Relaxed structures from a DFT study of O on As's site next to Si on Al's site in AlAs (F-43m)

They can include metastable forms and reference structures, such as a clean host or a free molecule. Learned potentials proposed many of the starting structures, and made any amorphous part.

A periodic cell (Al127As127OSi, charge +2), relaxed in HSE06:
256
Lattice="-11.3649 11.3649 11.3649 11.3649 -11.3649 11.3649 11.3649 11.3649 -11.3649" pbc="T T T"
As 9.95 9.959 -7.116
Al 17.022 5.689 -5.688
Al 8.546 8.53 -5.69
Al 5.675 11.358 -5.675
As 4.317 7.127 -4.279
As 9.961 7.106 -4.273
As 15.607 7.107 -4.266
As 7.118 9.948 -4.265
As 7.094 15.613 -4.268
Al 3.167 5.36 -3.148
Al 8.567 5.67 -2.854
Al 11.377 8.535 -2.853
Al 17.031 2.837 -2.833
Al 14.197 5.68 -2.839
Al 5.761 8.508 -2.825
Al 8.546 11.373 -2.848
Al 5.668 14.192 -2.843
Al 2.844 17.049 -2.841
As 18.47 1.435 -1.416
As 4.316 4.231 -1.383
As 9.961 4.252 -1.415
As 15.61 4.255 -1.414
As 7.165 7.101 -1.419
As 12.78 7.102 -1.419
As 4.316 9.961 -1.444
As 9.961 9.956 -1.423
As 1.417 12.796 -1.416
As 7.124 12.799 -1.43
As 4.266 15.626 -1.422
As 1.426 18.468 -1.419
Al 5.671 0.006 0.003
Al 17.047 0.006 0.007
Al 22.721 0 0.002
Al 8.543 2.835 0.006
Al 14.199 2.829 0.014
Al 2.792 2.864 0.006
Al 5.757 5.695 -0.013
Al 11.377 5.668 0.014
Al 17.023 5.676 0.006
Al 8.567 8.536 0.013
Al 14.197 8.521 0.002
Al 5.736 11.402 0.02
Al 2.85 14.218 0.005
Al 3.167 8.83 0.322
As 1.363 4.469 1.214
As 1.42 -1.414 1.416
As 7.097 -1.415 1.425
As 12.787 -1.426 1.426
As 18.459 -1.414 1.435
As 4.242 1.448 1.406
As 9.952 1.409 1.433
As 15.617 1.409 1.439
As 7.117 4.255 1.427
As 18.457 4.264 1.419
As 9.961 7.098 1.431
As 15.61 7.097 1.428
As 7.127 9.947 1.426
As 4.269 12.788 1.421
As 1.417 15.626 1.414
As 12.779 4.231 1.451
As 4.316 7.065 1.451
As 1.389 9.964 1.453
Al 0.007 2.954 2.729
Al 5.681 -2.834 2.849
Al 2.83 0.02 2.83
Al 8.518 0.003 2.846
Al 19.89 0.016 2.837
Al 5.671 2.845 2.837
Al 17.04 2.837 2.846
Al 2.792 5.677 2.818
Al 8.543 5.676 2.848
Al 0.001 14.197 2.825
Al 5.689 14.215 2.848
Al 2.837 17.051 2.835
Al 0.001 19.893 2.834
Al 17.033 -2.84 2.856
Al 14.197 -0.015 2.863
Al 11.368 2.797 2.885
Al 14.199 5.669 2.854
Al -0.023 8.501 2.866
Al 5.734 8.539 2.88
Al 11.374 8.524 2.852
Al 2.86 11.396 2.876
Al 8.541 11.376 2.854
As 1.404 1.494 4.189
As -1.418 4.276 4.237
As 4.242 4.276 4.235
As -1.415 15.618 4.249
As -4.24 18.478 4.248
As 7.106 -4.26 4.281
As 4.248 -1.409 4.252
As 9.942 -1.432 4.271
As 15.593 -1.441 4.309
As 12.771 1.344 4.339
As 7.094 1.424 4.259
As 18.459 1.416 4.267
As 9.952 4.25 4.274
As 15.617 4.244 4.274
As 1.42 7.104 4.265
As 7.124 7.091 4.278
As 12.787 7.099 4.271
As -1.428 9.944 4.263
As 4.268 9.942 4.266
As 9.949 9.943 4.269
As -4.261 12.784 4.261
As 1.412 12.791 4.269
As 7.104 12.787 4.264
As 4.252 15.627 4.255
As 1.419 18.471 4.253
Al 0.005 0.045 5.638
Al -5.628 17.027 5.645
Al 11.37 -5.656 5.677
Al 14.157 -2.876 5.712
Al 2.83 -2.83 5.674
Al 8.505 -2.811 5.691
Al 5.661 0.011 5.672
Al -2.84 2.845 5.667
Al 8.518 2.837 5.68
Al 14.197 2.82 5.698
Al 2.83 2.852 5.663
Al -0.009 5.681 5.683
Al 5.671 5.68 5.677
Al 11.366 5.681 5.691
Al 17.047 5.675 5.676
Al -2.848 8.514 5.682
Al 2.844 8.521 5.69
Al 8.535 8.528 5.698
Al 14.205 8.52 5.689
Al -5.676 11.355 5.678
Al 0.001 11.355 5.687
Al 5.689 11.37 5.692
Al 11.366 11.36 5.692
Al -2.824 14.193 5.671
Al 2.843 14.21 5.688
Al 8.514 14.207 5.69
Al 0.009 17.042 5.669
Al 11.337 -0.092 5.774
As 1.411 -1.393 7.075
As 7.072 -1.42 7.102
As -1.415 1.434 7.088
As 4.248 1.431 7.091
As 9.942 1.411 7.115
As 15.593 1.373 7.123
As 1.42 4.267 7.097
As 7.097 4.258 7.098
As 12.787 4.257 7.109
As -7.098 7.1 7.101
As -1.429 7.098 7.102
As 4.264 7.101 7.104
As 9.948 7.101 7.112
As -4.262 9.94 7.103
As 1.42 9.937 7.105
As 7.103 9.945 7.108
As -7.097 12.781 7.106
As -1.416 12.779 7.104
As 4.256 12.781 7.104
As 9.937 12.785 7.104
As -4.238 15.621 7.1
As 1.417 15.624 7.102
As 7.069 15.622 7.086
As 9.934 -4.251 7.154
As 12.692 -1.634 7.317
Al 11.341 -8.548 8.547
Al 8.462 -5.711 8.526
Al 5.653 -2.843 8.526
Al 2.83 0.008 8.513
Al 8.506 -0.008 8.494
Al 0.001 2.849 8.52
Al 5.681 2.834 8.517
Al 11.356 2.851 8.523
Al -2.852 5.675 8.522
Al 2.843 5.678 8.523
Al 8.516 5.684 8.521
Al -5.683 8.52 8.524
Al -0.002 8.513 8.524
Al 5.682 8.524 8.528
Al 11.363 8.524 8.534
Al -2.83 11.35 8.52
Al -8.521 11.357 8.527
Al 2.84 11.358 8.527
Al 8.516 11.366 8.533
Al -5.631 14.168 8.508
Al 0.01 14.195 8.524
Al 14.157 -0.03 8.558
Si 11.255 -3.066 8.747
O 11.878 -4.143 9.824
As 9.942 -7.068 9.916
As 7.075 -4.264 9.946
As 9.935 -1.472 9.933
As 4.242 -1.417 9.941
As 1.419 1.429 9.941
As 7.106 1.402 9.943
As -1.418 4.268 9.942
As 4.267 4.257 9.943
As 9.937 4.262 9.943
As -4.264 7.101 9.944
As 1.426 7.101 9.944
As 7.101 7.104 9.946
As -7.101 9.944 9.946
As -1.417 9.935 9.947
As 4.266 9.947 9.948
As 9.936 9.945 9.95
As -9.945 12.783 9.944
As 1.422 12.776 9.949
As -4.241 12.769 9.957
Al 11.308 -5.361 11.043
Al 11.37 0.005 11.338
Al 8.526 -8.5 11.364
Al 8.462 -2.843 11.393
Al 0.009 0.013 11.371
Al 5.657 0.006 11.358
Al 2.837 2.847 11.362
Al 8.521 2.836 11.356
Al -2.829 2.856 11.372
Al -5.68 5.686 11.368
Al -0.001 5.69 11.362
Al 5.685 5.68 11.362
Al 11.364 5.685 11.358
Al -8.522 8.525 11.369
Al -2.849 8.527 11.364
Al 2.844 8.524 11.364
Al 8.513 8.526 11.373
Al 0.001 11.357 11.366
As 9.947 -9.919 12.772
As 9.943 -4.234 12.75
As 1.418 -1.42 12.788
As 7.069 -1.404 12.79
As -1.415 1.433 12.794
As 4.252 1.428 12.786
As 9.939 1.396 12.77
As -4.259 4.267 12.791
As 1.417 4.268 12.787
As 7.106 4.257 12.781
As -7.099 7.104 12.79
As -1.427 7.104 12.786
As 4.266 7.104 12.787
As 9.947 7.106 12.779
Al 8.526 -5.681 14.182
Al 5.666 -2.849 14.21
Al 2.843 -0.005 14.203
Al 8.515 -0.008 14.205
Al 5.689 2.834 14.198
Al 0.001 2.858 14.216
Al -2.844 5.691 14.212
Al 2.85 5.678 14.195
Al 8.536 5.676 14.192
Al -0.009 8.525 14.196
As 7.105 -4.266 15.612
As 4.256 -1.421 15.631
As 1.412 1.413 15.622
As 4.269 4.262 15.625
As 1.417 7.098 15.617
As -1.426 4.278 15.651
Al 2.86 2.807 17.016
As 1.389 4.23 18.448
As 1.42 -1.422 18.475

A periodic cell (Al127As127OSi, charge +1, net moment 1 μB), relaxed in HSE06:
256
Lattice="-11.3649 11.3649 11.3649 11.3649 -11.3649 11.3649 11.3649 11.3649 -11.3649" pbc="T T T"
Al 11.744 8.659 -8.659
Al 8.555 11.33 -8.547
As 10.095 9.929 -7.232
As 7.127 7.117 -7.117
As 12.831 7.104 -7.104
As 7.14 12.773 -7.128
Al 8.606 8.532 -5.759
Al 5.7 5.688 -5.688
Al 11.368 5.696 -5.696
Al 5.703 11.363 -5.694
As 7.101 4.259 -4.259
As 12.783 4.27 -4.27
As 4.272 7.098 -4.264
As 9.954 7.111 -4.274
As 7.155 9.935 -4.311
As 4.276 12.787 -4.268
Al 17.019 2.856 -2.856
Al 5.713 8.523 -2.868
Al 5.681 2.833 -2.833
Al 11.36 2.845 -2.845
Al 2.846 5.68 -2.835
Al 8.525 5.686 -2.849
Al 14.197 5.68 -2.832
Al 11.368 8.527 -2.841
Al 2.852 11.366 -2.845
Al 8.528 11.361 -2.848
Al 5.679 14.214 -2.84
Al 2.832 17.124 -2.759
As 7.094 1.411 -1.411
As 12.782 1.423 -1.424
As 18.431 1.433 -1.433
As 4.237 4.225 -1.408
As 9.937 4.261 -1.421
As 15.617 4.264 -1.413
As 1.427 7.107 -1.421
As 7.097 7.089 -1.422
As 12.779 7.104 -1.415
As 4.281 9.939 -1.439
As 9.941 9.941 -1.419
As 1.424 12.784 -1.424
As 7.103 12.786 -1.428
As 4.253 15.638 -1.411
As 1.435 18.596 -1.27
Al 5.669 -0.006 0.006
Al 11.364 0.001 -0.001
Al 17.029 0 -0.001
Al 2.818 2.81 0.035
Al 8.516 2.836 0.004
Al 14.198 2.84 0.005
Al -0.001 5.7 -0.001
Al 5.671 5.661 0.001
Al 11.358 5.679 0.003
Al 2.853 8.529 -0.005
Al 8.52 8.513 -0.001
Al 5.686 11.362 -0.007
Al 2.837 14.206 0.003
Al 0.006 17.061 0.006
As 7.097 -1.427 1.426
As 12.789 -1.419 1.418
As 18.463 -1.417 1.416
As 4.133 1.269 1.435
As 9.946 1.423 1.424
As 15.622 1.421 1.427
As 7.054 4.209 1.43
As 1.416 4.267 1.416
As 12.782 4.262 1.426
As -1.422 7.108 1.427
As 4.264 7.099 1.419
As 9.925 7.083 1.426
As 1.418 9.941 1.418
As 7.102 9.939 1.417
As -1.424 12.784 1.424
As 4.26 12.78 1.414
As 1.426 15.632 1.426
As -1.27 18.597 1.435
O 1.816 -1.816 1.816
Al 2.706 -0.379 2.706
Al 11.367 -2.838 2.838
Al 17.045 -2.842 2.842
Al 8.524 -0.003 2.837
Al 0.034 2.81 2.818
Al 5.606 2.759 2.832
Al 17.05 2.835 2.846
Al -2.835 5.68 2.846
Al 2.842 5.685 2.842
Al 8.497 5.652 2.842
Al 14.207 5.679 2.845
Al 5.686 8.519 2.842
Al 11.36 8.512 2.836
Al 2.838 11.363 2.838
Al 8.525 11.36 2.834
Al 0.003 14.206 2.837
Al 5.685 14.196 2.832
Al -2.759 17.124 2.832
Al 5.715 -2.87 2.869
Al 14.201 0.004 2.853
Al 11.364 2.845 2.852
Al -0.005 8.529 2.853
Al -2.845 11.366 2.852
Al 2.869 17.015 2.869
As 1.435 1.269 4.133
As -1.408 4.225 4.237
As 4.248 4.237 4.248
As 7.131 -4.279 4.279
As 12.792 -4.258 4.257
As 4.261 -1.467 4.261
As 9.95 -1.415 4.26
As 15.631 -1.419 4.264
As 7.091 1.411 4.254
As 12.791 1.439 4.281
As 9.943 4.268 4.276
As 15.632 4.264 4.272
As -4.264 7.098 4.272
As 1.419 7.099 4.264
As 7.101 7.093 4.267
As 12.784 7.101 4.266
As -1.44 9.939 4.281
As 4.257 9.938 4.257
As 9.943 9.937 4.257
As -4.268 12.787 4.276
As 1.414 12.78 4.26
As 7.101 12.777 4.252
As -1.411 15.638 4.254
As 4.279 15.599 4.279
Al 2.832 2.759 5.606
Al 5.687 -5.687 5.687
Al 11.364 -5.672 5.672
Al 2.869 -2.87 5.715
Al 8.533 -2.832 5.685
Al 14.21 -2.842 5.686
Al 0.006 -0.006 5.669
Al 5.669 -0.003 5.669
Al 11.367 0.006 5.686
Al -2.834 2.833 5.682
Al 8.516 2.84 5.679
Al 14.207 2.868 5.713
Al -5.688 5.688 5.7
Al 0.001 5.661 5.671
Al 5.677 5.664 5.677
Al 11.366 5.694 5.703
Al -2.868 8.523 5.713
Al 2.842 8.519 5.686
Al 8.53 8.519 5.685
Al -5.694 11.363 5.703
Al -0.007 11.362 5.686
Al 5.672 11.366 5.672
Al -2.84 14.214 5.679
Al 2.832 14.196 5.685
As 7.104 -7.104 7.104
As 12.792 -7.093 7.093
As 4.279 -4.279 7.131
As 9.952 -4.252 7.101
As 1.426 -1.426 7.097
As 7.095 -1.418 7.095
As 12.79 -1.417 7.103
As -1.411 1.411 7.094
As 4.253 1.411 7.091
As 9.944 1.428 7.103
As 1.429 4.209 7.054
As -4.259 4.259 7.101
As 7.106 4.264 7.106
As -7.117 7.117 7.127
As -1.422 7.089 7.097
As 4.267 7.093 7.101
As 9.957 7.128 7.14
As 1.417 9.939 7.103
As 7.093 9.938 7.093
As -7.128 12.773 7.14
As -1.428 12.786 7.103
As 4.252 12.777 7.101
As 12.794 4.311 7.155
As -4.311 9.935 7.155
Al 11.303 -8.471 8.471
Al 8.508 -5.654 8.509
Al 5.685 -2.832 8.533
Al 11.37 -2.834 8.525
Al 2.837 -0.003 8.524
Al 8.519 0.005 8.52
Al 0.004 2.836 8.517
Al 5.679 2.84 8.516
Al 11.369 2.848 8.528
Al -2.849 5.686 8.525
Al 2.842 5.652 8.497
Al 8.531 5.683 8.531
Al -0.001 8.513 8.52
Al 5.685 8.519 8.53
Al -2.848 11.361 8.528
Al 2.833 11.36 8.525
Al 8.471 11.427 8.471
Al -5.759 8.533 8.606
Al 11.4 8.547 8.555
Al -8.547 11.33 8.555
As 12.706 -9.921 9.92
As 9.931 -7.066 9.932
As 4.26 -1.414 9.95
As 9.941 -1.418 9.941
As 1.424 1.423 9.946
As 7.103 1.428 9.944
As -1.421 4.261 9.937
As 4.276 4.268 9.943
As 1.426 7.083 9.926
As -1.419 9.941 9.941
As 4.257 9.937 9.944
As 9.921 10.023 9.921
As 7.101 -4.252 9.952
As 9.954 4.27 9.954
As -4.274 7.111 9.954
As 7.14 7.128 9.957
As -7.232 9.929 10.095
Si 11.226 -11.226 11.226
Al 8.471 -8.471 11.303
Al 5.672 -5.672 11.364
Al 2.838 -2.838 11.367
Al 8.525 -2.834 11.37
Al -0.001 0.001 11.364
Al 5.686 0.006 11.368
Al 11.364 0.001 11.364
Al -2.845 2.845 11.36
Al 2.852 2.845 11.364
Al 8.528 2.848 11.369
Al -5.696 5.696 11.368
Al 0.003 5.679 11.358
Al 5.703 5.694 11.366
Al -2.841 8.527 11.368
Al 2.836 8.512 11.36
Al 8.555 8.547 11.4
Al -8.659 8.659 11.744
As 9.92 -9.92 12.706
As 7.093 -7.093 12.792
As 4.257 -4.258 12.792
As 1.418 -1.419 12.789
As 7.102 -1.417 12.791
As -1.424 1.423 12.783
As 4.281 1.439 12.791
As -4.27 4.27 12.783
As 1.426 4.262 12.782
As 7.155 4.311 12.795
As -7.104 7.104 12.831
As -1.415 7.104 12.779
As 4.266 7.101 12.784
Al 5.686 -2.842 14.21
Al 2.853 0.004 14.201
Al 0.005 2.84 14.198
Al 5.713 2.868 14.207
Al -2.832 5.68 14.197
Al 2.845 5.679 14.207
As 4.264 -1.419 15.631
As 1.427 1.421 15.622
As -1.413 4.264 15.617
As 4.272 4.263 15.632
Al 2.842 -2.842 17.045
Al -0.001 0 17.03
Al 2.846 2.834 17.05
Al -2.856 2.856 17.019
As -1.434 1.433 18.431
As 1.416 -1.417 18.463

A periodic cell (Al127As127OSi), relaxed in HSE06:
256
Lattice="-11.3649 11.3649 11.3649 11.3649 -11.3649 11.3649 11.3649 11.3649 -11.3649" pbc="T T T"
Al 11.751 8.667 -8.667
Al 8.583 11.366 -8.575
As 10.092 9.934 -7.24
As 7.128 7.121 -7.12
As 12.822 7.1 -7.099
As 7.141 12.772 -7.132
Al 8.61 8.541 -5.769
Al 5.701 5.692 -5.692
Al 11.369 5.694 -5.694
Al 5.706 11.368 -5.7
As 7.099 4.261 -4.261
As 12.782 4.267 -4.267
As 4.271 7.099 -4.265
As 9.951 7.113 -4.276
As 7.155 9.936 -4.314
As 4.274 12.788 -4.27
Al 17.024 2.852 -2.852
Al 8.524 5.689 -2.852
Al 5.712 8.524 -2.871
Al 8.528 11.363 -2.853
Al 5.674 2.836 -2.836
Al 11.359 2.844 -2.844
Al 2.844 5.675 -2.838
Al 14.197 5.68 -2.831
Al 11.367 8.529 -2.845
Al 2.85 11.368 -2.846
Al 5.676 14.217 -2.841
Al 2.824 17.134 -2.754
As 7.088 1.412 -1.412
As 12.783 1.423 -1.423
As 18.436 1.436 -1.436
As 4.232 4.224 -1.406
As 9.935 4.262 -1.422
As 15.617 4.265 -1.413
As 1.425 7.103 -1.421
As 7.094 7.09 -1.422
As 12.777 7.106 -1.416
As 4.279 9.939 -1.44
As 9.94 9.942 -1.421
As 1.422 12.786 -1.424
As 7.102 12.787 -1.43
As 4.251 15.642 -1.413
As 1.431 18.605 -1.272
Al 5.657 -0.006 0.006
Al 11.362 0.002 -0.001
Al 17.044 0.002 -0.001
Al 2.789 2.782 -0.001
Al 8.511 2.837 0.002
Al 14.201 2.84 0.006
Al 5.664 5.658 -0.003
Al 11.357 5.68 0.002
Al 2.85 8.525 -0.007
Al 8.518 8.514 -0.002
Al 5.684 11.363 -0.007
Al 2.835 14.21 0.003
Al 0.006 17.072 0.006
Si 0.081 -0.082 0.082
As 7.093 -1.426 1.426
As 12.789 -1.417 1.417
As 18.479 -1.413 1.413
As 4.124 1.272 1.432
As 9.943 1.425 1.423
As 15.626 1.422 1.426
As 7.05 4.21 1.429
As 1.412 4.251 1.413
As 12.782 4.264 1.426
As -1.422 7.103 1.426
As 4.26 7.097 1.418
As 9.924 7.085 1.426
As 1.417 9.94 1.417
As 7.101 9.94 1.418
As -1.425 12.786 1.423
As 4.259 12.781 1.413
As 1.425 15.636 1.426
As -1.272 18.605 1.432
O 1.907 -1.907 1.909
Al 2.697 -0.387 2.698
Al 11.366 -2.837 2.837
Al 17.056 -2.831 2.832
Al 8.519 -0.003 2.836
Al -0.001 2.782 2.789
Al 5.595 2.754 2.824
Al 17.055 2.839 2.845
Al -2.839 5.675 2.845
Al 2.831 5.673 2.832
Al 8.493 5.652 2.841
Al 14.205 5.683 2.848
Al 5.682 8.517 2.841
Al 11.357 8.515 2.84
Al 2.836 11.363 2.837
Al 8.524 11.359 2.837
Al 0.002 14.21 2.836
Al 5.684 14.197 2.833
Al -2.755 17.134 2.824
Al 5.706 -2.869 2.869
Al 14.204 0.007 2.851
Al 11.362 2.847 2.851
Al -0.008 8.525 2.851
Al -2.847 11.368 2.851
Al 2.868 17.024 2.869
As 1.431 1.272 4.125
As -1.407 4.224 4.233
As 4.244 4.237 4.245
As 7.128 -4.277 4.278
As 12.79 -4.256 4.256
As 4.264 -1.457 4.265
As 9.948 -1.413 4.259
As 15.633 -1.418 4.261
As 7.088 1.413 4.252
As 12.79 1.44 4.28
As 9.942 4.27 4.275
As 15.631 4.265 4.272
As -4.266 7.099 4.272
As 1.417 7.097 4.261
As 7.099 7.094 4.266
As 12.782 7.105 4.269
As -1.441 9.939 4.28
As 4.255 9.939 4.256
As 9.943 9.939 4.262
As -4.271 12.788 4.275
As 1.412 12.781 4.259
As 7.1 12.779 4.253
As -1.414 15.642 4.252
As 4.277 15.601 4.278
Al 2.824 2.754 5.596
Al 5.687 -5.688 5.688
Al 11.367 -5.674 5.675
Al 2.869 -2.869 5.707
Al 8.533 -2.833 5.685
Al 14.212 -2.84 5.683
Al 0.006 -0.006 5.658
Al 5.67 -0.005 5.671
Al 11.366 0.008 5.685
Al -2.837 2.836 5.675
Al 8.512 2.841 5.677
Al 14.205 2.872 5.713
Al -5.693 5.692 5.702
Al -0.003 5.659 5.665
Al 5.672 5.663 5.673
Al 11.362 5.7 5.707
Al -2.872 8.524 5.713
Al 2.84 8.517 5.683
Al 8.526 8.52 5.69
Al -5.7 11.368 5.707
Al -0.008 11.363 5.685
Al 5.674 11.363 5.675
Al -2.841 14.217 5.677
Al 2.832 14.197 5.685
As 7.103 -7.103 7.104
As 12.784 -7.096 7.096
As 4.277 -4.277 7.129
As 9.951 -4.253 7.1
As 1.425 -1.426 7.094
As 7.097 -1.417 7.098
As 12.79 -1.417 7.102
As -1.413 1.412 7.089
As 4.251 1.413 7.089
As 9.942 1.43 7.103
As 1.428 4.21 7.051
As -4.261 4.261 7.1
As 7.104 4.265 7.104
As -7.121 7.121 7.129
As -1.423 7.09 7.095
As 4.266 7.094 7.1
As 9.958 7.132 7.141
As 1.417 9.94 7.102
As 7.095 9.945 7.096
As -7.133 12.772 7.141
As -1.43 12.787 7.103
As 4.252 12.779 7.1
As 12.793 4.314 7.155
As -4.315 9.936 7.155
Al 11.321 -8.496 8.496
Al 8.512 -5.66 8.513
Al 5.684 -2.833 8.533
Al 11.37 -2.837 8.525
Al 2.835 -0.003 8.52
Al 8.52 0.006 8.521
Al 0.001 2.837 8.512
Al 5.676 2.841 8.513
Al 11.366 2.853 8.529
Al -2.853 5.689 8.524
Al 2.84 5.652 8.494
Al 8.528 5.691 8.529
Al -0.003 8.514 8.519
Al 5.69 8.52 8.527
Al -2.854 11.363 8.529
Al 2.837 11.359 8.525
Al 8.496 11.408 8.496
Al -5.77 8.541 8.611
Al 11.364 8.576 8.584
Al -8.576 11.366 8.584
As 12.656 -9.949 9.95
As 9.928 -7.072 9.929
As 4.259 -1.413 9.949
As 9.941 -1.418 9.942
As 1.422 1.425 9.944
As 7.102 1.43 9.943
As -1.423 4.262 9.935
As 4.274 4.27 9.943
As 1.425 7.085 9.925
As -1.422 9.942 9.941
As 4.261 9.939 9.943
As 9.949 10.073 9.95
As 7.1 -4.253 9.952
As 9.952 4.276 9.953
As -4.277 7.113 9.952
As 7.141 7.133 9.959
As -7.241 9.934 10.093
Al 8.496 -8.496 11.322
Al 5.674 -5.674 11.368
Al 11.363 -5.68 11.364
Al 2.836 -2.837 11.367
Al 8.525 -2.837 11.371
Al -0.002 0.002 11.363
Al 5.684 0.008 11.367
Al 11.363 0.002 11.364
Al -2.844 2.844 11.36
Al 2.851 2.847 11.362
Al 8.528 2.853 11.367
Al -5.695 5.694 11.37
Al 0.002 5.68 11.358
Al 5.706 5.7 11.362
Al -2.846 8.529 11.368
Al 2.839 8.515 11.358
Al 8.583 8.576 11.364
Al -8.668 8.668 11.752
As 9.949 -9.949 12.657
As 7.095 -7.096 12.785
As 4.255 -4.256 12.791
As 1.417 -1.417 12.79
As 7.101 -1.417 12.791
As -1.423 1.423 12.784
As 4.279 1.44 12.791
As -4.268 4.267 12.783
As 1.425 4.264 12.782
As 7.155 4.314 12.794
As -7.101 7.1 12.822
As -1.417 7.106 12.778
As 4.268 7.105 12.783
Al 5.682 -2.84 14.213
Al 2.85 0.007 14.205
Al 0.005 2.84 14.202
Al 5.712 2.872 14.206
Al -2.832 5.68 14.198
Al 2.847 5.683 14.206
As 4.26 -1.418 15.634
As 1.425 1.422 15.627
As -1.414 4.265 15.618
As 4.271 4.265 15.631
Al -0.002 0.002 17.045
Al -2.853 2.852 17.025
Al 2.831 -2.831 17.057
Al 2.844 2.838 17.055
As -1.437 1.436 18.437
As 1.412 -1.413 18.479
